Calculated properties

Ca2GeO4 (Pnma) by hybrid DFT (HSE06) -> static k value 7.8